DFT results

cubic BAs [F-43m], F on As's site, charge -1, 1 unpaired electron, F relaxed off the site, no free-carrier scattering, 1e20 defects/cm³ by HSE06 (partly with r2SCAN force constants) + T-matrix and Boltzmann transport (remark: the same calculation in r2SCAN missed its lab check on dopants that give free carriers; leaves out scattering by the defect's spin or reorientation) → ⟨τ_ph-def⁻¹⟩ at 1.5 THz (IFC perturbation only) 1.2 ns⁻¹, ⟨τ_ph-def⁻¹⟩ at 2 THz (IFC perturbation only) 16 ns⁻¹, ⟨τ_ph-def⁻¹⟩ at 3 THz (IFC perturbation only) 35 ns⁻¹, ⟨τ_ph-def⁻¹⟩ at 4 THz (IFC perturbation only) 110 ns⁻¹, ⟨τ_ph-def⁻¹⟩ at 6 THz (IFC perturbation only) 82 ns⁻¹, ⟨τ_ph-def⁻¹⟩ at 8 THz (IFC perturbation only) 83 ns⁻¹
4H-carborundum, S-for-C substitution, 4H, hexagonal carbon site, +2 charge state, defect density 1e20 cm⁻³, electron-phonon scattering neglected by r2SCAN + T-matrix and Boltzmann transport (remark: this method missed its lab check on dopants that give free carriers; the defect's scattering is probably a little low) → ⟨τ_ph-def⁻¹⟩ at 2 THz (IFC perturbation only) 0.031 ns⁻¹, ⟨τ_ph-def⁻¹⟩ at 3 THz (IFC perturbation only) 0.17 ns⁻¹, ⟨τ_ph-def⁻¹⟩ at 4 THz (IFC perturbation only) 0.63 ns⁻¹, ⟨τ_ph-def⁻¹⟩ at 6 THz (IFC perturbation only) 5.2 ns⁻¹, ⟨τ_ph-def⁻¹⟩ at 8 THz (IFC perturbation only) 57 ns⁻¹, ⟨τ_ph-def⁻¹⟩ at 12 THz (IFC perturbation only) 51 ns⁻¹
BN [F-43m], Ta on B's site, neutral, 2 unpaired electrons, 1e20 defects/cm³ by PBEsol (partly with r2SCAN force constants) + T-matrix and Boltzmann transport (remark: the same calculation in r2SCAN missed its lab check; leaves out scattering by the defect's spin or reorientation; rough, as a distortion around the defect is nearly unstable; the force constants are rough) → ⟨τ_ph-def⁻¹⟩ at 3 THz (IFC perturbation only) 460 ns⁻¹, ⟨τ_ph-def⁻¹⟩ at 4 THz (IFC perturbation only) 340 ns⁻¹, ⟨τ_ph-def⁻¹⟩ at 6 THz (IFC perturbation only) 58 ns⁻¹, ⟨τ_ph-def⁻¹⟩ at 8 THz (IFC perturbation only) 63 ns⁻¹, ⟨τ_ph-def⁻¹⟩ at 12 THz (IFC perturbation only) 130 ns⁻¹, ⟨τ_ph-def⁻¹⟩ at 16 THz (IFC perturbation only) 140 ns⁻¹
sapphire (aluminum(III) oxide), Mo-for-Al substitution, charge q = 0, 2S = 3, n_def = 1×10²⁰ cm⁻³ by r2SCAN + T-matrix and Boltzmann transport (remark: this method missed its lab check; leaves out scattering by the defect's spin or reorientation) → ⟨τ_ph-def⁻¹⟩ at 2 THz (IFC perturbation only) 0.30 ns⁻¹, ⟨τ_ph-def⁻¹⟩ at 3 THz (IFC perturbation only) 1.6 ns⁻¹, ⟨τ_ph-def⁻¹⟩ at 4 THz (IFC perturbation only) 5.0 ns⁻¹, ⟨τ_ph-def⁻¹⟩ at 6 THz (IFC perturbation only) 24 ns⁻¹, ⟨τ_ph-def⁻¹⟩ at 8 THz (IFC perturbation only) 49 ns⁻¹, ⟨τ_ph-def⁻¹⟩ at 12 THz (IFC perturbation only) 100 ns⁻¹
β-trisilicon tetranitride, Sc-for-Si substitution, q = -1, n_def = 1 × 10²⁰ cm⁻³, no scattering by free carriers by r2SCAN + T-matrix and Boltzmann transport (remark: this method missed its lab check on dopants that give free carriers; the defect's scattering is probably a little low; this method makes the pure crystal's conductivity far too high) → ⟨τ_ph-def⁻¹⟩ at 2 THz (IFC perturbation only) 1.4 ns⁻¹, ⟨τ_ph-def⁻¹⟩ at 3 THz (IFC perturbation only) 19 ns⁻¹, ⟨τ_ph-def⁻¹⟩ at 4 THz (IFC perturbation only) 39 ns⁻¹, ⟨τ_ph-def⁻¹⟩ at 6 THz (IFC perturbation only) 210 ns⁻¹, ⟨τ_ph-def⁻¹⟩ at 8 THz (IFC perturbation only) 170 ns⁻¹, ⟨τ_ph-def⁻¹⟩ at 12 THz (IFC perturbation only) 110 ns⁻¹
wurtzite ZnO [P63mc], B on Zn's site, charge +1, no free-carrier scattering, 1e20 defects/cm³ by HSE06 (partly with r2SCAN force constants) + T-matrix and Boltzmann transport (remark: the same calculation in r2SCAN missed its lab check on dopants that give free carriers; the defect's scattering is probably a little low; the longest shear waves are probably too slow) → ⟨τ_ph-def⁻¹⟩ at 0.5 THz (IFC perturbation only) 0.034 ns⁻¹, ⟨τ_ph-def⁻¹⟩ at 1 THz (IFC perturbation only) 0.38 ns⁻¹
alpha-Ga2O3 [R-3c], Si on Ga's site, charge +1, no free-carrier scattering, 1e20 defects/cm³ by HSE06 (partly with r2SCAN force constants) + T-matrix and Boltzmann transport (remark: the same calculation in r2SCAN missed its lab check on dopants that give free carriers; the defect's scattering is probably a little low) → ⟨τ_ph-def⁻¹⟩ at 1.5 THz (IFC perturbation only) 0.43 ns⁻¹, ⟨τ_ph-def⁻¹⟩ at 2 THz (IFC perturbation only) 2.1 ns⁻¹, ⟨τ_ph-def⁻¹⟩ at 3 THz (IFC perturbation only) 35 ns⁻¹, ⟨τ_ph-def⁻¹⟩ at 4 THz (IFC perturbation only) 51 ns⁻¹, ⟨τ_ph-def⁻¹⟩ at 6 THz (IFC perturbation only) 30 ns⁻¹, ⟨τ_ph-def⁻¹⟩ at 8 THz (IFC perturbation only) 61 ns⁻¹
wurtzite BeO [P63mc], Hf on Be's site, charge +2, no free-carrier scattering, 1e20 defects/cm³ by HSE06 (partly with r2SCAN force constants) + T-matrix and Boltzmann transport (remark: the same calculation in r2SCAN missed its lab check on dopants that give free carriers; the defect's scattering is probably a little low; rough, as a distortion around the defect is nearly unstable) → ⟨τ_ph-def⁻¹⟩ at 3 THz (IFC perturbation only) 5.4 ns⁻¹, ⟨τ_ph-def⁻¹⟩ at 4 THz (IFC perturbation only) 86 ns⁻¹, ⟨τ_ph-def⁻¹⟩ at 6 THz (IFC perturbation only) 240 ns⁻¹, ⟨τ_ph-def⁻¹⟩ at 8 THz (IFC perturbation only) 220 ns⁻¹, ⟨τ_ph-def⁻¹⟩ at 12 THz (IFC perturbation only) 110 ns⁻¹, ⟨τ_ph-def⁻¹⟩ at 16 THz (IFC perturbation only) 100 ns⁻¹
magnesium monoxide, P-for-Mg substitution, q = +3, n_def = 1 × 10²⁰ cm⁻³, no scattering by free carriers by HSE06 (partly with r2SCAN force constants) + T-matrix and Boltzmann transport (remark: the same calculation in r2SCAN missed its lab check on dopants that give free carriers; the defect's scattering is probably a little low) → ⟨τ_ph-def⁻¹⟩ at 2 THz (IFC perturbation only) 0.94 ns⁻¹, ⟨τ_ph-def⁻¹⟩ at 3 THz (IFC perturbation only) 3.9 ns⁻¹, ⟨τ_ph-def⁻¹⟩ at 4 THz (IFC perturbation only) 12 ns⁻¹, ⟨τ_ph-def⁻¹⟩ at 6 THz (IFC perturbation only) 120 ns⁻¹, ⟨τ_ph-def⁻¹⟩ at 8 THz (IFC perturbation only) 130 ns⁻¹, ⟨τ_ph-def⁻¹⟩ at 12 THz (IFC perturbation only) 200 ns⁻¹
wurtzite AlN [P63mc], Au on Al's site, charge -2, no free-carrier scattering, 1e20 defects/cm³ by r2SCAN + T-matrix and Boltzmann transport (remark: this method missed its lab check on dopants that give free carriers; the defect's scattering is probably a little low; rough, as an atom is too loosely held to be harmonic) → ⟨τ_ph-def⁻¹⟩ at 2 THz (IFC perturbation only) 15 ns⁻¹, ⟨τ_ph-def⁻¹⟩ at 3 THz (IFC perturbation only) 7.4 ns⁻¹, ⟨τ_ph-def⁻¹⟩ at 4 THz (IFC perturbation only) 19 ns⁻¹, ⟨τ_ph-def⁻¹⟩ at 6 THz (IFC perturbation only) 84 ns⁻¹, ⟨τ_ph-def⁻¹⟩ at 8 THz (IFC perturbation only) 150 ns⁻¹, ⟨τ_ph-def⁻¹⟩ at 12 THz (IFC perturbation only) 150 ns⁻¹
gallium monoarsenide, Al at an interstitial site, q = +3, n_def = 1 × 10²⁰ cm⁻³, no scattering by free carriers by r2SCAN + T-matrix and Boltzmann transport (remark: this method missed its lab check on dopants that give free carriers; the defect's scattering is probably a little low) → ⟨τ_ph-def⁻¹⟩ at 0.5 THz (IFC perturbation only) 0.0076 ns⁻¹, ⟨τ_ph-def⁻¹⟩ at 1 THz (IFC perturbation only) 0.19 ns⁻¹, ⟨τ_ph-def⁻¹⟩ at 1.5 THz (IFC perturbation only) 3.2 ns⁻¹, ⟨τ_ph-def⁻¹⟩ at 2 THz (IFC perturbation only) 59 ns⁻¹, ⟨τ_ph-def⁻¹⟩ at 3 THz (IFC perturbation only) 51 ns⁻¹, ⟨τ_ph-def⁻¹⟩ at 4 THz (IFC perturbation only) 200 ns⁻¹
C [Fd-3m], Cu on C's site, neutral, 3 unpaired electrons, 1e20 defects/cm³ by r2SCAN + T-matrix and Boltzmann transport (remark: this method missed its lab check; leaves out scattering by the defect's spin or reorientation) → ⟨τ_ph-def⁻¹⟩ at 4 THz (IFC perturbation only) 0.21 ns⁻¹, ⟨τ_ph-def⁻¹⟩ at 6 THz (IFC perturbation only) 1.2 ns⁻¹, ⟨τ_ph-def⁻¹⟩ at 8 THz (IFC perturbation only) 4.5 ns⁻¹, ⟨τ_ph-def⁻¹⟩ at 12 THz (IFC perturbation only) 100 ns⁻¹, ⟨τ_ph-def⁻¹⟩ at 16 THz (IFC perturbation only) 140 ns⁻¹, ⟨τ_ph-def⁻¹⟩ at 24 THz (IFC perturbation only) 93 ns⁻¹
ZnInGaO4 [R3m], Pt on Zn's site, ordered model, charge +2, 2 unpaired electrons, no free-carrier scattering, 1e20 defects/cm³ by r2SCAN + T-matrix and Boltzmann transport (remark: this method missed its lab check on dopants that give free carriers; the defect's scattering is probably a little low; leaves out scattering by the defect's spin or reorientation; the real, disordered material conducts heat much less well) → ⟨τ_ph-def⁻¹⟩ at 0.5 THz (IFC perturbation only) 0.38 ns⁻¹, ⟨τ_ph-def⁻¹⟩ at 1 THz (IFC perturbation only) 12 ns⁻¹, ⟨τ_ph-def⁻¹⟩ at 1.5 THz (IFC perturbation only) 320 ns⁻¹, ⟨τ_ph-def⁻¹⟩ at 2 THz (IFC perturbation only) 72 ns⁻¹, ⟨τ_ph-def⁻¹⟩ at 3 THz (IFC perturbation only) 61 ns⁻¹, ⟨τ_ph-def⁻¹⟩ at 4 THz (IFC perturbation only) 61 ns⁻¹
zinc-blende boron monophosphide [F4̄3m], Ta-for-B substitution, 1×10²⁰ cm⁻³ defects in the +2 charge state, Ta displaced from the lattice site on relaxation, without phonon–carrier scattering by PBEsol (partly with r2SCAN force constants) + T-matrix and Boltzmann transport (remark: the same calculation in r2SCAN missed its lab check on dopants that give free carriers; from a small supercell, whose images affect the defect strongly) → ⟨τ_ph-def⁻¹⟩ at 1.5 THz (IFC perturbation only) 0.14 ns⁻¹, ⟨τ_ph-def⁻¹⟩ at 2 THz (IFC perturbation only) 0.46 ns⁻¹, ⟨τ_ph-def⁻¹⟩ at 3 THz (IFC perturbation only) 2.5 ns⁻¹, ⟨τ_ph-def⁻¹⟩ at 4 THz (IFC perturbation only) 9.4 ns⁻¹, ⟨τ_ph-def⁻¹⟩ at 6 THz (IFC perturbation only) 150 ns⁻¹, ⟨τ_ph-def⁻¹⟩ at 8 THz (IFC perturbation only) 150 ns⁻¹
zinc-blende GeSi, Nb-for-Si substitution, modeled as ordered, net defect charge -1 e, 2S = 2, defects at 1 × 10²⁶ m⁻³, scattering by free carriers omitted by HSE06 (partly with r2SCAN force constants) + T-matrix and Boltzmann transport (remark: the same calculation in r2SCAN missed its lab check on dopants that give free carriers; leaves out scattering by the defect's spin or reorientation; from a small supercell, whose images affect the defect strongly; the real, disordered material conducts heat much less well) → ⟨τ_ph-def⁻¹⟩ at 0.5 THz (IFC perturbation only) 0.035 ns⁻¹, ⟨τ_ph-def⁻¹⟩ at 1 THz (IFC perturbation only) 0.62 ns⁻¹, ⟨τ_ph-def⁻¹⟩ at 1.5 THz (IFC perturbation only) 4.2 ns⁻¹, ⟨τ_ph-def⁻¹⟩ at 2 THz (IFC perturbation only) 28 ns⁻¹, ⟨τ_ph-def⁻¹⟩ at 3 THz (IFC perturbation only) 140 ns⁻¹, ⟨τ_ph-def⁻¹⟩ at 4 THz (IFC perturbation only) 81 ns⁻¹
monoclinic hafnium(IV) oxide, Ca-for-Hf substitution, q = -2, n_def = 1 × 10²⁰ cm⁻³, no scattering by free carriers by r2SCAN + T-matrix and Boltzmann transport (remark: this method missed its lab check on dopants that give free carriers; the defect's scattering is probably a little low; the host's anharmonic force constants fit less well than usual) → ⟨τ_ph-def⁻¹⟩ at 1.5 THz (IFC perturbation only) 1.9 ns⁻¹, ⟨τ_ph-def⁻¹⟩ at 2 THz (IFC perturbation only) 6.6 ns⁻¹, ⟨τ_ph-def⁻¹⟩ at 3 THz (IFC perturbation only) 30 ns⁻¹, ⟨τ_ph-def⁻¹⟩ at 4 THz (IFC perturbation only) 46 ns⁻¹, ⟨τ_ph-def⁻¹⟩ at 6 THz (IFC perturbation only) 74 ns⁻¹, ⟨τ_ph-def⁻¹⟩ at 8 THz (IFC perturbation only) 79 ns⁻¹
wurtzite GaN [P63mc], Sr on Ga's site, charge -1, no free-carrier scattering, 1e20 defects/cm³ by PBEsol (partly with r2SCAN force constants) + T-matrix and Boltzmann transport (remark: the same calculation in r2SCAN missed its lab check on dopants that give free carriers; the defect's scattering is probably a little low; from a small supercell, whose images affect the defect strongly) → ⟨τ_ph-def⁻¹⟩ at 1 THz (IFC perturbation only) 0.32 ns⁻¹, ⟨τ_ph-def⁻¹⟩ at 1.5 THz (IFC perturbation only) 2.0 ns⁻¹, ⟨τ_ph-def⁻¹⟩ at 2 THz (IFC perturbation only) 10 ns⁻¹, ⟨τ_ph-def⁻¹⟩ at 3 THz (IFC perturbation only) 210 ns⁻¹, ⟨τ_ph-def⁻¹⟩ at 4 THz (IFC perturbation only) 69 ns⁻¹, ⟨τ_ph-def⁻¹⟩ at 6 THz (IFC perturbation only) 35 ns⁻¹
bixbyite diindium trioxide, P-for-In substitution, In site with C2 symmetry, charge state +2, free-carrier scattering neglected, defect concentration 1 × 10²⁰ cm⁻³ by PBEsol (partly with r2SCAN force constants) + T-matrix and Boltzmann transport (remark: the same calculation in r2SCAN missed its lab check on dopants that give free carriers; the defect's scattering is probably a little low) → ⟨τ_ph-def⁻¹⟩ at 0.5 THz (IFC perturbation only) 0.38 ns⁻¹, ⟨τ_ph-def⁻¹⟩ at 1 THz (IFC perturbation only) 6.7 ns⁻¹, ⟨τ_ph-def⁻¹⟩ at 1.5 THz (IFC perturbation only) 49 ns⁻¹, ⟨τ_ph-def⁻¹⟩ at 2 THz (IFC perturbation only) 180 ns⁻¹, ⟨τ_ph-def⁻¹⟩ at 3 THz (IFC perturbation only) 170 ns⁻¹, ⟨τ_ph-def⁻¹⟩ at 4 THz (IFC perturbation only) 150 ns⁻¹
gallium monophosphide, As-for-Ga substitution, q = +2, n_def = 1 × 10²⁰ cm⁻³, no scattering by free carriers by r2SCAN + T-matrix and Boltzmann transport (remark: this method missed its lab check on dopants that give free carriers; the defect's scattering is probably a little low) → ⟨τ_ph-def⁻¹⟩ at 0.5 THz (IFC perturbation only) 0.0017 ns⁻¹, ⟨τ_ph-def⁻¹⟩ at 1 THz (IFC perturbation only) 0.029 ns⁻¹, ⟨τ_ph-def⁻¹⟩ at 1.5 THz (IFC perturbation only) 0.16 ns⁻¹, ⟨τ_ph-def⁻¹⟩ at 2 THz (IFC perturbation only) 0.86 ns⁻¹, ⟨τ_ph-def⁻¹⟩ at 3 THz (IFC perturbation only) 28 ns⁻¹
elemental silicon, K at an interstitial site, q = +1, n_def = 1 × 10²⁰ cm⁻³, no scattering by free carriers by PBEsol (partly with r2SCAN force constants) + T-matrix and Boltzmann transport (remark: the same calculation in r2SCAN missed its lab check on dopants that give free carriers) → ⟨τ_ph-def⁻¹⟩ at 1 THz (IFC perturbation only) 0.060 ns⁻¹, ⟨τ_ph-def⁻¹⟩ at 1.5 THz (IFC perturbation only) 0.32 ns⁻¹, ⟨τ_ph-def⁻¹⟩ at 2 THz (IFC perturbation only) 1.1 ns⁻¹, ⟨τ_ph-def⁻¹⟩ at 3 THz (IFC perturbation only) 23 ns⁻¹, ⟨τ_ph-def⁻¹⟩ at 4 THz (IFC perturbation only) 85 ns⁻¹, ⟨τ_ph-def⁻¹⟩ at 6 THz (IFC perturbation only) 190 ns⁻¹
zinc-blende AlAs [F-43m], Si on Al's site, charge +1, no free-carrier scattering, 1e20 defects/cm³ by PBEsol (partly with r2SCAN force constants) + T-matrix and Boltzmann transport (remark: the same calculation in r2SCAN missed its lab check on dopants that give free carriers; the defect's scattering is probably a little low) → ⟨τ_ph-def⁻¹⟩ at 0.5 THz (IFC perturbation only) 0.0023 ns⁻¹, ⟨τ_ph-def⁻¹⟩ at 1 THz (IFC perturbation only) 0.046 ns⁻¹, ⟨τ_ph-def⁻¹⟩ at 1.5 THz (IFC perturbation only) 0.37 ns⁻¹, ⟨τ_ph-def⁻¹⟩ at 2 THz (IFC perturbation only) 3.7 ns⁻¹, ⟨τ_ph-def⁻¹⟩ at 3 THz (IFC perturbation only) 28 ns⁻¹, ⟨τ_ph-def⁻¹⟩ at 4 THz (IFC perturbation only) 43 ns⁻¹
AlSb [F-43m], interstitial Ni, neutral, 1e20 defects/cm³ by PBEsol (partly with r2SCAN force constants) + T-matrix and Boltzmann transport (remark: the same calculation in r2SCAN missed its lab check) → ⟨τ_ph-def⁻¹⟩ at 0.5 THz (IFC perturbation only) 0.024 ns⁻¹, ⟨τ_ph-def⁻¹⟩ at 1 THz (IFC perturbation only) 0.82 ns⁻¹, ⟨τ_ph-def⁻¹⟩ at 1.5 THz (IFC perturbation only) 35 ns⁻¹, ⟨τ_ph-def⁻¹⟩ at 2 THz (IFC perturbation only) 55 ns⁻¹, ⟨τ_ph-def⁻¹⟩ at 3 THz (IFC perturbation only) 21 ns⁻¹
zinc-blende AlP [F-43m], As on P's site, neutral, 1e20 defects/cm³ by HSE06 (partly with r2SCAN force constants) + T-matrix and Boltzmann transport (remark: the same calculation in r2SCAN missed its lab check) → ⟨τ_ph-def⁻¹⟩ at 1 THz (IFC perturbation only) 0.00097 ns⁻¹, ⟨τ_ph-def⁻¹⟩ at 1.5 THz (IFC perturbation only) 0.0061 ns⁻¹, ⟨τ_ph-def⁻¹⟩ at 2 THz (IFC perturbation only) 0.027 ns⁻¹, ⟨τ_ph-def⁻¹⟩ at 3 THz (IFC perturbation only) 0.33 ns⁻¹, ⟨τ_ph-def⁻¹⟩ at 4 THz (IFC perturbation only) 2.7 ns⁻¹, ⟨τ_ph-def⁻¹⟩ at 6 THz (IFC perturbation only) 4.4 ns⁻¹
indium mononitride, P-for-N substitution, neutral point defects, number density 1·10²⁰ cm⁻³ by r2SCAN + T-matrix and Boltzmann transport (remark: this method missed its lab check) → ⟨τ_ph-def⁻¹⟩ at 0.5 THz (IFC perturbation only) 0.0086 ns⁻¹, ⟨τ_ph-def⁻¹⟩ at 1 THz (IFC perturbation only) 0.20 ns⁻¹, ⟨τ_ph-def⁻¹⟩ at 1.5 THz (IFC perturbation only) 2.0 ns⁻¹, ⟨τ_ph-def⁻¹⟩ at 2 THz (IFC perturbation only) 20 ns⁻¹, ⟨τ_ph-def⁻¹⟩ at 3 THz (IFC perturbation only) 44 ns⁻¹, ⟨τ_ph-def⁻¹⟩ at 4 THz (IFC perturbation only) 32 ns⁻¹
diamond-cubic Ge [Fd-3m], Ga on Ge's site, charge -1, no free-carrier scattering, 1e20 defects/cm³ by PBEsol (partly with r2SCAN force constants) + T-matrix and Boltzmann transport (remark: the same calculation in r2SCAN missed its lab check on dopants that give free carriers; the host's gap nearly or wholly closes in this functional) → ⟨τ_ph-def⁻¹⟩ at 0.5 THz (IFC perturbation only) 0.0046 ns⁻¹, ⟨τ_ph-def⁻¹⟩ at 1 THz (IFC perturbation only) 0.084 ns⁻¹, ⟨τ_ph-def⁻¹⟩ at 1.5 THz (IFC perturbation only) 0.90 ns⁻¹, ⟨τ_ph-def⁻¹⟩ at 2 THz (IFC perturbation only) 11 ns⁻¹, ⟨τ_ph-def⁻¹⟩ at 3 THz (IFC perturbation only) 11 ns⁻¹, ⟨τ_ph-def⁻¹⟩ at 4 THz (IFC perturbation only) 0.43 ns⁻¹